First-principles data

BEEF-vdW, on RPBE's structures run on Ti3S4 (P63/m), (11-20) surface, slab: large finished: adsorption energy of H by BEEF-vdW = -0.46 eV
r2SCAN run on Pb7Bi3Te8 (P-3m1) finished: density = 8.23 g/cm³, energy above competing phases = 48 meV/atom, cohesive energy = 2.85 eV/atom, states at Fermi level = 0.35 per eV per atom
r²SCANh run on Ga2Be6Cd27S35 (P1) finished: formation energy = -0.86 eV per atom
HSE06 run on Na3BO4 (P21/c) finished: formation energy = -1.70 eV per atom
rev-vdW-DF2 run on MoNb3Te2 (P4mm) finished: net magnetic moment = 0.00 μB per atom
r2SCAN run on AlMg2Ca2LiN4 (P-1) finished: volume = 12.4 Å³ per atom
HSE06 run on SnGe12Si4 (Fd-3m) finished: theoretical least direct gap = 1.41 eV, theoretical band gap with spin-orbit coupling = 1.32 eV, density = 4.12 g/cm³, energy above competing phases = 74 meV/atom
r2SCAN run on Ru2TaZr (Fm-3m), (331) surface finished: work function = 3.72 eV
r²SCAN+rVV10 run on AgBa2Li2AsTe2 (P3m1) finished: shear modulus = 22 GPa, Young's modulus = 54 GPa
G0W0@r²SCAN run on FrAc2SbTe2 (P-3m1) finished: theoretical band gap by G0W0 = 1.68 eV
HSE06+D3 run on W2NaRb2CsS8 (P-3m1) finished: theoretical least direct gap = 2.92 eV, density = 3.88 g/cm³
r2SCAN run on Al2CaSiN4 (P3121) finished: formation energy = -1.47 eV per atom
r2SCAN run on Ge23WN32 (R-3m) finished: volume = 10.0 Å³ per atom
r²SCAN+rVV10 run on InKS2 (C2/c), (110) surface, against: water (remark: a learned potential puts a cut that couldn't be used 0.09 J/m² lower) finished: semilocal ionisation energy = 5.85 eV, semilocal electron affinity = 3.11 eV
HSE06 run on phenakite-type Be2GeO4 finished: theoretical least direct gap = 6.25 eV, theoretical band gap with spin-orbit coupling = 6.25 eV, density = 3.90 g/cm³, energy above competing phases = -24 meV/atom [experiment: density = 3.868 g/cm³ (R-3)]
r2SCAN run on Nb32Ge15B (Cm) finished: volume = 16.9 Å³ per atom